## amorphous Si3N4 with surface densities of 4.3 NH2 and 4.3 NH per nm², reaction N-H* + HfCl4 → N-HfCl3* + HCl, supercell area 1.16 nm², p_gas = 10 Pa
transition-state theory on r2SCAN+rVV10 results
remark: not checked against measurements; its edge-sharing tetrahedra may be unusually reactive; one patch of a glass that a learned potential made; the slab has a lower form
Arrhenius activation energy for product desorption into the gas phase at 250 °C: 0.42 eV
base-10 logarithm of the Arrhenius A factor for release of the gaseous product from the surface, in s⁻¹, at 250 °C: 15.8
decadic logarithm of the rate constant for release of the gaseous product from the surface in s⁻¹ at 250 °C: 11.7

## amorphous SiO2 film surface with an areal OH density of 4.1/nm², reaction O-H* + Hf(OiPr)4 → O-Hf(OiPr)3* + iPrOH (Hf(OiPr)4 = tetraisopropoxohafnium) at a full inhibitor layer of acetic acid (bound by AcOH + OH* → C2H3O2* + H2O; 3.4 per nm²), less one molecule per cell,, supercell area 1.45 nm², p_gas = 10 Pa
transition-state theory on ωB97M-V//r2SCAN+rVV10 results
remark: not checked against measurements; one patch of a glass that a learned potential made; the separated products may be too high; the slab has a lower form; with estimated vibrations
Arrhenius activation energy for product desorption into the gas phase at 250 °C: 0.88 eV
decadic logarithm of the rate constant for release of the gaseous product from the surface in s⁻¹ at 250 °C: 9.1

## amorphous HfO2 surface with 6.7 OH groups per nm² following the reaction MoOCl4 → MoOCl3* + Cl*, reaction MoOCl3* + H2 → MoHOCl2* + HCl, supercell area 1.19 nm², p_gas = 10 Pa
transition-state theory on HSE06-D3(BJ)//r2SCAN+rVV10 results
remark: not checked against measurements; one patch of a glass that a learned potential made; other bonds change too; the precursor's own reaction is doubtful; the reference surface relaxed to a lower form
Arrhenius activation energy for product desorption into the gas phase at 250 °C: 0.25 eV
decadic logarithm of the rate constant for release of the gaseous product from the surface in s⁻¹ at 250 °C: 12.7